Relaxed structures from a DFT study of the step O-H* + HfCl4 → O-HfCl3* + HCl on 4H-SiC(0001), with one OH on each top Si atom

They can include metastable forms, forms that only their symmetry keeps from distorting, and reference structures, such as a clean host or a free molecule. Many lattices were held, and may come from another functional. Learned potentials proposed many of the starting structures, and made any amorphous part.

A slab (48 C, 3 Cl, 23 H, 1 Hf, 12 O and 48 Si atoms), relaxed in r2SCAN+rVV10 with the first 36 atoms held:
135
Lattice="10.6518 0 0 -5.3259 9.2248 0 0 0 24" pbc="T T F"
H 0 0 4.75
H 5.326 0 4.75
H 2.663 1.538 4.75
H 7.989 1.538 4.75
H 0 3.075 4.75
H 5.326 3.075 4.75
H -2.663 4.613 4.75
H 2.663 4.613 4.75
H 0 6.15 4.75
H 5.326 6.15 4.75
H -2.663 7.688 4.75
H 2.663 7.688 4.75
C 0 0 5.848
C 5.326 0 5.848
C 2.663 1.537 5.848
C 7.989 1.537 5.848
C 0 3.075 5.848
C 5.326 3.075 5.848
C -2.663 4.612 5.848
C 2.663 4.612 5.848
C 0 6.15 5.848
C 5.326 6.15 5.848
C -2.663 7.687 5.848
C 2.663 7.687 5.848
Si 3.551 0 6.479
Si 8.877 0 6.479
Si 0.888 1.537 6.479
Si 6.214 1.537 6.479
Si -1.775 3.075 6.479
Si 3.551 3.075 6.479
Si 0.888 4.612 6.479
Si 6.213 4.612 6.479
Si -1.775 6.15 6.479
Si 3.551 6.15 6.479
Si -4.438 7.687 6.479
Si 0.888 7.687 6.479
C 3.551 0 8.366
C 8.877 0.001 8.367
C 0.887 1.538 8.367
C 6.215 1.538 8.366
C -1.775 3.076 8.368
C 3.55 3.074 8.366
C 0.887 4.612 8.367
C 6.215 4.612 8.366
C 3.552 6.15 8.366
C -1.776 6.151 8.367
C -4.439 7.689 8.367
C 0.887 7.687 8.365
Si 0 0.003 8.999
Si 5.327 0.001 8.994
Si 2.662 1.535 8.997
Si 7.991 1.539 8.999
Si -0.001 3.075 9
Si 5.326 3.075 8.995
Si -2.662 4.613 8.999
Si 2.663 4.612 8.993
Si 0 6.149 8.996
Si 5.328 6.15 8.993
Si -2.664 7.689 8.998
Si 2.662 7.688 8.992
C -0.001 0.003 10.885
C 5.328 0.003 10.875
C 2.661 1.533 10.879
C 7.991 1.54 10.885
C -0.001 3.074 10.885
C 5.324 3.075 10.876
C -2.661 4.613 10.884
C 2.663 4.612 10.874
C 0 6.149 10.879
C 5.33 6.15 10.877
C -2.663 7.689 10.882
C 2.661 7.687 10.874
Si 7.102 0.003 11.51
Si -0.887 1.54 11.533
Si 4.437 1.538 11.512
Si 1.776 3.072 11.511
Si 7.098 3.077 11.516
Si -0.886 4.612 11.525
Si 4.437 4.613 11.507
Si 1.775 6.147 11.507
Si -3.545 6.151 11.518
Si -0.885 7.69 11.509
Si 4.438 7.686 11.498
Si -3.553 9.224 11.526
C 7.108 -0.001 13.406
C -0.886 1.538 13.437
C 4.439 1.537 13.402
C 1.781 3.07 13.39
C 7.095 3.077 13.399
C -0.884 4.615 13.42
C 4.438 4.616 13.398
C 1.78 6.147 13.402
C -3.544 6.154 13.419
C -0.879 7.694 13.389
C 4.435 7.68 13.385
C -3.556 9.221 13.426
Si 5.335 0.004 14.01
Si 2.669 1.537 14.016
Si 7.985 1.547 14.032
Si 0.013 3.073 14.036
Si 5.326 3.077 14.017
Si 2.66 4.598 14.017
Si 7.987 4.608 14.032
Si 0.008 6.16 14.014
Si 5.326 6.152 13.971
Si -2.638 7.692 14.028
Si 2.669 7.684 13.965
Si 5.318 9.21 14.044
O 2.555 4.437 15.639
O -2.369 7.67 15.648
O 5.477 0.031 15.655
O 2.821 1.523 15.662
O 8.009 1.598 15.667
O 0.051 3.006 15.677
O 5.352 3.137 15.666
O 7.905 4.661 15.672
O 0.152 6.222 15.661
O 5.269 6.229 15.662
O 2.756 7.645 15.664
O 5.255 9.028 15.657
H 4.633 0.022 16.13
H 7.203 1.308 16.118
H 4.521 2.851 16.078
H 0.582 3.71 16.08
H 8.078 3.816 16.116
H 5.612 5.43 16.104
H -0.667 6.504 16.102
H 1.914 7.358 16.075
H 2.003 1.654 16.162
H 2.897 5.059 16.313
H -3.073 7.653 16.323
Hf 4.504 7.913 17.103
Cl 3.436 5.963 18.122
Cl -4.083 7.641 18.249
Cl 8.778 0.258 18.462

A slab (48 C, 3 Cl, 23 H, 1 Hf, 12 O and 48 Si atoms), relaxed in rev-vdW-DF2 with the first 36 atoms held:
135
Lattice="10.6518 0 0 -5.3259 9.2248 0 0 0 24" pbc="T T F"
H 0 0 4.75
H 5.326 0 4.75
H 2.663 1.538 4.75
H 7.989 1.538 4.75
H 0 3.075 4.75
H 5.326 3.075 4.75
H -2.663 4.613 4.75
H 2.663 4.613 4.75
H 0 6.15 4.75
H 5.326 6.15 4.75
H -2.663 7.688 4.75
H 2.663 7.688 4.75
C 0 0 5.848
C 5.326 0 5.848
C 2.663 1.537 5.848
C 7.989 1.537 5.848
C 0 3.075 5.848
C 5.326 3.075 5.848
C -2.663 4.612 5.848
C 2.663 4.612 5.848
C 0 6.15 5.848
C 5.326 6.15 5.848
C -2.663 7.687 5.848
C 2.663 7.687 5.848
Si 3.551 0 6.479
Si 8.877 0 6.479
Si 0.888 1.537 6.479
Si 6.214 1.537 6.479
Si -1.775 3.075 6.479
Si 3.551 3.075 6.479
Si 0.888 4.612 6.479
Si 6.213 4.612 6.479
Si -1.775 6.15 6.479
Si 3.551 6.15 6.479
Si -4.438 7.687 6.479
Si 0.888 7.687 6.479
C 3.551 0 8.374
C 8.877 0.001 8.375
C 0.887 1.538 8.375
C 6.215 1.538 8.375
C -1.775 3.076 8.376
C 3.55 3.074 8.374
C 0.887 4.612 8.375
C 6.215 4.612 8.374
C 3.552 6.15 8.374
C -1.776 6.151 8.375
C -4.439 7.689 8.375
C 0.887 7.687 8.374
Si 0 0.003 9.014
Si 5.327 0.001 9.009
Si 2.662 1.535 9.012
Si 7.991 1.539 9.014
Si -0.002 3.075 9.015
Si 5.325 3.075 9.009
Si -2.662 4.613 9.014
Si 2.663 4.612 9.008
Si -0.001 6.149 9.011
Si 5.329 6.15 9.009
Si -2.664 7.689 9.013
Si 2.662 7.688 9.007
C -0.001 0.003 10.908
C 5.328 0.003 10.898
C 2.661 1.533 10.902
C 7.992 1.54 10.907
C -0.001 3.074 10.907
C 5.324 3.075 10.898
C -2.661 4.613 10.906
C 2.662 4.612 10.896
C -0.001 6.149 10.901
C 5.331 6.15 10.899
C -2.663 7.689 10.905
C 2.661 7.688 10.897
Si 7.102 0.003 11.538
Si 4.436 1.538 11.54
Si 1.776 3.072 11.539
Si 7.098 3.077 11.543
Si 4.437 4.613 11.534
Si 1.775 6.147 11.535
Si -3.544 6.151 11.547
Si -0.885 7.69 11.537
Si 4.438 7.686 11.527
Si -0.887 1.54 11.562
Si -0.886 4.612 11.553
Si -3.553 9.223 11.556
C 7.108 0.001 13.441
C 4.439 1.537 13.438
C 1.781 3.071 13.426
C 7.094 3.078 13.434
C 4.438 4.616 13.433
C 1.779 6.147 13.438
C -0.879 7.693 13.426
C 4.436 7.681 13.423
C -0.886 1.538 13.476
C -0.884 4.614 13.457
C -3.543 6.154 13.458
C -3.557 9.22 13.465
Si 5.327 6.151 14.015
Si 2.669 7.685 14.009
Si 5.336 0.004 14.053
Si 2.669 1.537 14.059
Si 7.985 1.548 14.075
Si 0.014 3.072 14.08
Si 5.325 3.078 14.06
Si 2.661 4.6 14.06
Si 7.987 4.606 14.076
Si 0.009 6.16 14.057
Si -2.638 7.691 14.074
Si 5.317 9.21 14.089
O 5.485 0.034 15.712
O 2.827 1.521 15.721
O 8.008 1.605 15.725
O 0.054 3 15.736
O 5.348 3.142 15.724
O 2.548 4.43 15.695
O 7.904 4.659 15.732
O 0.157 6.224 15.719
O 5.272 6.221 15.72
O 2.749 7.641 15.722
O -2.355 7.668 15.708
O 5.257 9.027 15.715
H 4.505 2.846 16.131
H 0.598 3.714 16.135
H 1.894 7.343 16.126
H 4.629 0.024 16.188
H 7.186 1.307 16.169
H 1.997 1.656 16.222
H 8.08 3.798 16.17
H 5.616 5.405 16.157
H -0.675 6.512 16.157
H 2.899 5.055 16.379
H -3.064 7.649 16.394
Hf 4.503 7.913 17.173
Cl 3.43 5.953 18.187
Cl -4.074 7.64 18.318
Cl 8.778 0.267 18.535

A slab (48 C, 3 Cl, 23 H, 1 Hf, 12 O and 48 Si atoms), relaxed in PBEsol with the first 36 atoms held:
135
Lattice="10.6518 0 0 -5.3259 9.2248 0 0 0 24" pbc="T T F"
H 0 0 4.75
H 5.326 0 4.75
H 2.663 1.538 4.75
H 7.989 1.538 4.75
H 0 3.075 4.75
H 5.326 3.075 4.75
H -2.663 4.613 4.75
H 2.663 4.613 4.75
H 0 6.15 4.75
H 5.326 6.15 4.75
H -2.663 7.688 4.75
H 2.663 7.688 4.75
C 0 0 5.848
C 5.326 0 5.848
C 2.663 1.537 5.848
C 7.989 1.537 5.848
C 0 3.075 5.848
C 5.326 3.075 5.848
C -2.663 4.612 5.848
C 2.663 4.612 5.848
C 0 6.15 5.848
C 5.326 6.15 5.848
C -2.663 7.687 5.848
C 2.663 7.687 5.848
Si 3.551 0 6.479
Si 8.877 0 6.479
Si 0.888 1.537 6.479
Si 6.214 1.537 6.479
Si -1.775 3.075 6.479
Si 3.551 3.075 6.479
Si 0.888 4.612 6.479
Si 6.213 4.612 6.479
Si -1.775 6.15 6.479
Si 3.551 6.15 6.479
Si -4.438 7.687 6.479
Si 0.888 7.687 6.479
C 8.877 0.001 8.369
C 0.887 1.539 8.369
C 6.216 1.538 8.368
C -1.776 3.076 8.37
C 3.55 3.073 8.367
C 0.886 4.611 8.368
C 6.216 4.612 8.368
C 3.552 6.15 8.367
C -1.777 6.151 8.369
C -4.439 7.69 8.37
C 0.887 7.686 8.367
C -1.775 9.224 8.368
Si 0 0.004 9.005
Si 5.328 0.001 8.996
Si 2.662 1.534 9
Si 7.991 1.538 9.003
Si -0.003 3.075 9.005
Si 5.326 3.075 8.996
Si -2.661 4.614 9.005
Si 2.663 4.612 8.993
Si -0.001 6.148 9
Si 5.329 6.15 8.998
Si -2.664 7.689 9.003
Si 2.662 7.688 8.995
C -0.001 0.004 10.896
C 5.329 0.002 10.88
C 2.66 1.53 10.884
C 7.992 1.539 10.892
C -0.003 3.074 10.893
C 5.323 3.075 10.878
C -2.66 4.613 10.893
C 2.662 4.611 10.874
C -0.002 6.148 10.885
C 5.332 6.149 10.883
C -2.664 7.689 10.891
C 2.661 7.687 10.879
Si 7.103 0.002 11.518
Si -0.888 1.54 11.547
Si 4.437 1.538 11.514
Si 1.777 3.071 11.513
Si 7.097 3.077 11.521
Si -0.886 4.612 11.54
Si 4.435 4.612 11.51
Si 1.775 6.146 11.51
Si -3.544 6.15 11.53
Si -0.886 7.691 11.516
Si 4.437 7.685 11.505
Si -3.554 9.222 11.541
C 4.441 1.537 13.403
C 1.785 3.068 13.39
C 7.092 3.076 13.404
C -0.881 4.615 13.444
C 4.434 4.615 13.402
C 1.78 6.145 13.403
C -3.542 6.153 13.437
C -0.88 7.697 13.398
C 4.435 7.678 13.392
C 1.784 9.223 13.417
C -0.888 1.538 13.458
C -3.557 9.219 13.45
Si 5.336 0.007 14.017
Si 2.674 1.54 14.021
Si 7.98 1.548 14.047
Si 5.322 3.079 14.023
Si 2.657 4.598 14.023
Si 5.324 6.148 13.979
Si 0.014 6.167 14.025
Si 2.669 7.679 13.976
Si 0.023 3.069 14.053
Si 7.984 4.601 14.051
Si -2.635 7.687 14.052
Si 5.312 9.205 14.062
O 5.475 0.065 15.672
O 2.848 1.545 15.681
O 7.971 1.614 15.695
O 0.125 2.995 15.701
O 5.309 3.149 15.683
O 2.511 4.435 15.655
O 7.885 4.611 15.697
O 5.249 6.194 15.677
O 0.173 6.288 15.679
O 2.73 7.614 15.683
O -2.341 7.652 15.681
O 5.226 8.999 15.681
H 0.75 3.681 16.04
H 1.87 7.266 16.05
H 4.609 0.103 16.132
H 7.146 1.271 16.104
H 4.462 2.805 16.05
H 8.007 3.72 16.098
H 5.526 5.342 16.098
H -0.657 6.636 16.085
H 2.012 1.711 16.166
H 2.878 5.041 16.358
H -3.049 7.604 16.376
Hf 4.487 7.86 17.112
Cl 3.426 5.896 18.106
Cl -4.088 7.576 18.229
Cl 8.79 0.173 18.518
